DFT results

crystal	functional	remark	result
Pnma NiGe(001) on Cm AlGa3N4(010) [wurtzite (11-20)]	r²SCAN+rVV10 with HSE06 band edges	this method failed a lab check: a barrier's change between two metals on one substrate	Φ_Bn 1.64 eV; Φ_Bp 2.09 eV
film of a-CaHfO3 on 4H-SiC	r²SCAN with hybrid band edges	a learned potential made the glass; this method failed a lab check: barrier for electrons	E_c(CaHfO3) - E_c(4H-SiC) 0.283 eV
Ru4Si3(001) (Pnma)/Bi2GeO5(110) (Cmc21)	r²SCAN+rVV10	-	shortest interfacial contact distance 1.68 Å; interface dipole potential step ΔV 1.70 eV
R3m InSe(0001) on R-3c LaAlO3(0001)	r²SCAN+rVV10	-	W_sep 0.29 J/m2; shortest interfacial contact distance 3.09 Å; interface dipole potential step ΔV 0.10 eV